| Compound | System | Functional | Remark | Result |
|---|---|---|---|---|
| clean RuO2(110) slab | surface O atom (bonded to 3 Ru; 3.2 Å below the surface's top heavy atom; one of 6 alike) | RPBE ΔSCF on r2SCAN+rVV10 geometries | - | O 1s core-level binding energy (CLBE, Fermi-level reference, aligned to one measured peak) 530.33 eV; oxygen 1s core-electron binding energy shift (ΔCEBE) from the same level in the substrate 0.79 eV |
| OH-terminated amorphous Al2O3 (7.2 OH nm⁻²) | O atom (bonded to C and Hf, and to Al of the surface; O-C 1.42 Å, O-Hf 2.23 Å, O-surface Al 1.78 Å) of intact adsorbed Hf(OMe)4, coverage 0.90 per nm² | PBEsol ΔSCF on r2SCAN+rVV10 geometries | its lab check passed, but had no case like this; one small patch, and a learned potential made the glass; the surface is metastable, as it has a lower form; partly dissociated, with a bond stretched by over 18%; a bond of the surface opens | O 1s binding energy (referenced to the vacuum level of the adsorbate-free surface, calibrated to one measured line) 537.15 eV; oxygen 1s core-electron binding energy shift (ΔCEBE) from the same level in the substrate 1.11 eV |
| gaseous isopropoxodimethylaluminium dimer ([AlMe2(OiPr)]2) | O atom (bonded to C and 2 Al; one of 2 alike), isolated molecule | HSE06 ΔSCF on r2SCAN+rVV10 geometries | its lab check passed, but lacked some of these elements | oxygen 1s ionisation energy referred to the vacuum level and calibrated against one measured line 537.72 eV; ΔBE(O 1s) vs. gas-phase H2O (reference O bonded to 2 H) -2.18 eV |
| (101) surface of α-cristobalite SiO2 with a single-silanol density of 4.9 nm⁻² | surface O atom (bonded to Si, and to Si of the adsorbate; 0.4 Å below the adsorbate-free surface's top heavy atom) beside the adsorbed product of the step O-SiMe3* + H → O-SiMe2(CH2)* + H2 (earlier: SiMe3(NMe2) binds at O-H and loses NMe2 as HNMe2), coverage 0.61 per nm² | r2SCAN ΔSCF on r2SCAN+rVV10 geometries | its lab check passed, but had no case like this; the product may have lower forms | O 1s binding energy (referenced to the vacuum level of the adsorbate-free surface, calibrated to one measured line) 537.49 eV; oxygen 1s core-electron binding energy shift (ΔCEBE) from the same level in the substrate -0.48 eV; initial-state contribution to the substrate-referenced oxygen 1s binding-energy shift -0.36 eV; O 1s final-state shift vs. the substrate line -0.12 eV |
| Si0.5Ge0.5(100)-2×1 with 1 ML of H (one on every dimer atom) | O atom (bonded to 2 Si of the surface) of reacted RuO4 (split into O3Ru (on Ge and Si) and O (on Si)), coverage 0.82 per nm² | HSE06 ΔSCF on r2SCAN+rVV10 geometries | its lab check passed, but had no case like this; one random arrangement of the alloy; other products may be lower | O 1s binding energy (referenced to the vacuum level of the adsorbate-free surface, calibrated to one measured line) 535.69 eV |
| amorphous HfO2 sandwiched between TiN(001) electrodes with 5.2 additional O atoms/nm² | added O atom (bonded to 5 Ti at 2.07 to 2.26 Å; in the electrode's outer plane) at O on N's site (in the electrode's outer plane) in a stack | PBEsol ΔSCF on r2SCAN geometries | atoms' shifts narrowly missed their lab check; one small model of the interface; the stack has a lower, rebuilt form; the oxide's binding energies are probably too high | O 1s core-electron binding energy (CEBE) from the Fermi level, with one-line calibration to experiment 530.71 eV |
| amorphous HfO2 with 6.7 OH per nm² | O atom (bonded to C, and to Hf of the surface) of intact adsorbed benzaldehyde, coverage 0.84 per nm² | HSE06 ΔSCF on r2SCAN+rVV10 geometries | its lab check passed, but had no case like this; one small patch, and a learned potential made the glass | O 1s binding energy (referenced to the vacuum level of the adsorbate-free surface, calibrated to one measured line) 537.12 eV; oxygen 1s core-electron binding energy shift (ΔCEBE) from the same level in the substrate 2.77 eV |
| gaseous acetaldehyde (MeCHO) | O atom (bonded to C), isolated molecule | PBEsol ΔSCF on r2SCAN+rVV10 geometries | - | oxygen 1s ionisation energy referred to the vacuum level and calibrated against one measured line 538.56 eV; ΔBE(O 1s) vs. gas-phase H2O (reference O bonded to 2 H) -1.34 eV |
| clean Cu(111) surface | O atom (in O3Ru; bonded to Ru, and to 3 Cu of the surface; one of 2 alike) of the adsorbed product of the step RuO4 → RuO3* + O*, coverage 1.14 per nm² | RPBE ΔSCF on r2SCAN+rVV10 geometries | its lab check passed, but had no case like this; the product may have lower forms | O 1s core-level binding energy (CLBE, Fermi-level reference, aligned to one measured peak) 529.85 eV |
| clean Mo(110) surface | O atom (in C5H13O2Si; bonded to C and Si) of reacted Si(nPr)(OMe)3 (split into C5H13O2Si (on Mo) and CH3O (on Mo)), coverage 0.65 per nm² | PBEsol ΔSCF on r2SCAN+rVV10 geometries | its lab check passed, but had no case like this; other products may be lower | O 1s core-level binding energy (CLBE, Fermi-level reference, aligned to one measured peak) 532.35 eV |
| bare NiSi(010), in the setting Pnma, whose b is the shortest axis | O atom (bonded to H and C, and to Ni of the surface) of intact adsorbed acetic acid, coverage 0.89 per nm² | r2SCAN ΔSCF on r2SCAN+rVV10 geometries | its lab check passed, but had no case like this; the thin slab distorts; the surface is metastable, as it has a lower form; at best metastable, as a reacted form is lower | O 1s core-level binding energy (CLBE, Fermi-level reference, aligned to one measured peak) 532.68 eV |
| bare wurtzite ZnO(10-10) | surface O atom (bonded to 3 Zn, and to Hf of the adsorbate; level with the adsorbate-free surface's top heavy atom) beside the adsorbed product of the step Hf(NEtMe)4 → Hf(NEtMe)3* + NEtMe*, coverage 0.75 per nm² | PBEsol ΔSCF on r2SCAN+rVV10 geometries | its lab check passed, but had no case like this; the product may have lower forms | O 1s binding energy (referenced to the vacuum level of the adsorbate-free surface, calibrated to one measured line) 535.39 eV; oxygen 1s core-electron binding energy shift (ΔCEBE) from the same level in the substrate -0.23 eV |
| HfO2/SiO2/strained-Si0.75Ge0.25(001) stack (Si in-plane lattice parameter) | mean line of the regular O atoms inside the amorphous HfO2 in a stack | PBEsol ΔSCF on HSE06 geometries | one small model of the interface; the alloy is an ordered stand-in; includes this model's interface dipole | energy separation between the O 1s core level and the Si0.75Ge0.25 VBM, after calibration to one experimental XPS peak 531.36 eV |
| O-precovered Ru(0001) (0.25 ML, hcp sites, 2×2) | O atom (in O2; bonded to O, and to 2 Ru of the surface) of reacted O3 (split into O (on Ru) and O2 (on Ru)), coverage 0.99 per nm² | RPBE ΔSCF on r2SCAN+rVV10 geometries | other products may be lower | O 1s core-level binding energy (CLBE, Fermi-level reference, aligned to one measured peak) 531.29 eV |
| Ir(111), with a quarter layer of O in fcc hollows (2×2) | surface O atom (bonded to Ir, and to C of the adsorbate; 0.8 Å above the adsorbate-free surface's top heavy atom) beside reacted CH2 (split into CH (on Ir and O) and H (on Ir)), coverage 0.98 per nm² | RPBE ΔSCF on r2SCAN+rVV10 geometries | other products may be lower | O 1s core-level binding energy (CLBE, Fermi-level reference, aligned to one measured peak) 530.97 eV |
| bare rutile TiO2(110) | surface O atom (bonded to 2 Ti, and to Si of the adsorbate; 0.1 Å above the adsorbate-free surface's top heavy atom) beside the adsorbed product of the step SiMe3(NMe2) → SiMe3* + NMe2*, coverage 0.87 per nm² | PBEsol ΔSCF on r2SCAN+rVV10 geometries | its lab check passed, but had no case like this; the product may have lower forms | O 1s binding energy (referenced to the vacuum level of the adsorbate-free surface, calibrated to one measured line) 536.53 eV; oxygen 1s core-electron binding energy shift (ΔCEBE) from the same level in the substrate 0.42 eV |
| bare β-Si3N4(0001) | O atom (in OH; bonded to H, and to Si of the surface; donating an H bond to N) of reacted acetic acid (split into C2H3O (on N and Si) and OH (on Si)), coverage 0.67 per nm² | r2SCAN ΔSCF on r2SCAN+rVV10 geometries | its lab check passed, but had no case like this; the surface is metastable, as it has a lower form; other products may be lower | O 1s binding energy (referenced to the vacuum level of the adsorbate-free surface, calibrated to one measured line) 537.35 eV |
| bare amorphous InGaZnO4 | O atom (in CHO2; bonded to C, and to Zn of the surface) of reacted HCOOH (split into CHO2 (on In and Zn) and H (on O)), coverage 0.86 per nm² | r2SCAN ΔSCF on r2SCAN+rVV10 geometries | its lab check passed, but had no case like this; one small patch, and a learned potential made the glass; other products may be lower | O 1s binding energy (referenced to the vacuum level of the adsorbate-free surface, calibrated to one measured line) 538.27 eV; oxygen 1s core-electron binding energy shift (ΔCEBE) from the same level in the substrate 2.23 eV; initial-state contribution to the substrate-referenced oxygen 1s binding-energy shift 1.03 eV; O 1s final-state shift vs. the substrate line 1.20 eV |
| uncovered (111) face of CoSi2 with a terminal silicon–cobalt–silicon trilayer | O atom (bonded to C, and to Si and Co of the surface) of intact adsorbed HCHO, coverage 0.91 per nm² | RPBE ΔSCF on r2SCAN+rVV10 geometries | its lab check passed, but had no case like this | O 1s core-level binding energy (CLBE, Fermi-level reference, aligned to one measured peak) 531.47 eV |
| Si(100)-(2×1), with one NH2 and one H on each dimer, and every NH2 on the same side of the row | O atom (in Cl2MoO; bonded to Mo) of reacted MoO2Cl2 (split into Cl2MoO (on N) and O (on Si)), coverage 0.85 per nm² | PBEsol ΔSCF on r2SCAN+rVV10 geometries | its lab check passed, but had no case like this; other products may be lower | O 1s binding energy (referenced to the vacuum level of the adsorbate-free surface, calibrated to one measured line) 535.12 eV |
| clean InP(110) slab | O atom (bonded to P and In of the surface; one of 2 alike) of reacted O3 (split into 3 × O (on In and P)), coverage 0.68 per nm² | HSE06 ΔSCF on r2SCAN+rVV10 geometries | its lab check passed, but had no case like this; other products may be lower | O 1s binding energy (referenced to the vacuum level of the adsorbate-free surface, calibrated to one measured line) 535.48 eV |
| amorphous SiO2 sandwiched between two Pt(111) electrodes | O atom (bonded to 1 Si at 1.59 Å and 1 Pt at 2.00 Å with an angle of 132°; 1.8 Å into the amorphous SiO2 from the electrode's outer plane) in a stack | r2SCAN ΔSCF | atoms' shifts narrowly missed their lab check; one small model of the interface; the stack has a lower, rebuilt form; the oxide's binding energies are probably too high | O 1s core-electron binding energy (CEBE) from the Fermi level, with one-line calibration to experiment 529.41 eV |
| Mo(110)/a-Al2O3/Mo(110) MIM structure with 6.2 added oxygen atoms per nm² | O atom (bonded to 1 Al at 1.81 Å and 2 Mo at 1.97 to 2.06 Å; 2.5 Å from the defect's centre; 1.3 Å outside the electrode's outer plane) at a Mo vacancy (0.3 Å outside the electrode's outer plane) in a stack | LAK ΔSCF on r2SCAN geometries | atoms' shifts narrowly missed their lab check; one small model of the interface; the stack has a lower, rebuilt form; the oxide's binding energies are probably too high | O 1s core-electron binding energy (CEBE) from the Fermi level, with one-line calibration to experiment 530.01 eV |
| Al2O3 film on the Ga-terminated GaAs(001) substrate | mean line of the regular O atoms inside the amorphous Al2O3 in a stack | PBEsol ΔSCF on HSE06 geometries | one small model of the interface | energy separation between the O 1s core level and the GaAs VBM, after calibration to one experimental XPS peak 531.67 eV |
| clean GaN(10-10) slab | O atom (in Cl2MoO2; bonded to Mo, and to Ga of the surface) of reacted MoO2Cl2 (split into ClMoO2 (on Ga and N) and Cl (on Ga)), coverage 1.01 per nm² | HSE06 ΔSCF on r2SCAN+rVV10 geometries | its lab check passed, but had no case like this; other products may be lower; less sure, as electrons probably drifted into a level that the hole pulls down | O 1s binding energy (referenced to the vacuum level of the adsorbate-free surface, calibrated to one measured line) 536.20 eV |
| fluorinated β-Ga2O3(010), with 2.9 terminal F and 8.7 bridging F per nm² | surface O atom (bonded to 4 Ga; 2.9 Å below the surface's top heavy atom; one of 4 alike) | r2SCAN ΔSCF on r2SCAN+rVV10 geometries | its lab check passed, but had no case like this; the surface is metastable, as it has a lower form | oxygen 1s ionisation energy referred to the vacuum level and calibrated against one measured line 538.16 eV; oxygen 1s core-electron binding energy shift (ΔCEBE) from the same level in the substrate 0.29 eV; initial-state contribution to the substrate-referenced oxygen 1s binding-energy shift 0.41 eV; O 1s final-state shift vs. the substrate line -0.12 eV |
| hydroxylated monoclinic ZrO2(-111), with 4.5 bridging OH per nm² | surface O atom (bonded to 3 Zr, and to Mo of the adsorbate; 1.1 Å below the adsorbate-free surface's top heavy atom) beside the adsorbed product of the step O-H* + MoO2Cl2 → O-MoO2Cl* + HCl, coverage 0.75 per nm² | r2SCAN ΔSCF on r2SCAN+rVV10 geometries | its lab check passed, but had no case like this; the product may have lower forms | O 1s binding energy (referenced to the vacuum level of the adsorbate-free surface, calibrated to one measured line) 534.67 eV; oxygen 1s core-electron binding energy shift (ΔCEBE) from the same level in the substrate 0.01 eV; initial-state contribution to the substrate-referenced oxygen 1s binding-energy shift 0.04 eV; O 1s final-state shift vs. the substrate line -0.03 eV |
| O-terminated TiN(111) (1 ML of O on the sites of the next N layer, with H on one third of the O atoms) | surface O atom (bonded to 3 Ti, and to Hf of the adsorbate; level with the adsorbate-free surface's top heavy atom) beside the adsorbed product of the step O-H* + Hf(NMe2)4 → O-Hf(NMe2)3* + HNMe2, coverage 1.08 per nm² | r2SCAN ΔSCF on r2SCAN+rVV10 geometries | its lab check passed, but had no case like this; an idealized termination; the product may have lower forms | O 1s core-level binding energy (CLBE, Fermi-level reference, aligned to one measured peak) 531.04 eV |
| amorphous HfO2 sandwiched between two W(110) electrodes | O atom (bonded to 3 Hf at 2.04 to 2.27 Å; 3.5 Å into the amorphous HfO2 from the electrode's outer plane) in a stack | r2SCAN ΔSCF | atoms' shifts narrowly missed their lab check; one small model of the interface; the stack has a lower, rebuilt form; the oxide's binding energies are probably too high | O 1s core-electron binding energy (CEBE) from the Fermi level, with one-line calibration to experiment 530.93 eV |
| clean W(110) surface | O atom (bonded to H and C, and to W of the surface) of intact adsorbed iPrOH, coverage 0.88 per nm² | RPBE ΔSCF on r2SCAN+rVV10 geometries | its lab check passed, but had no case like this | O 1s core-level binding energy (CLBE, Fermi-level reference, aligned to one measured peak) 533.48 eV |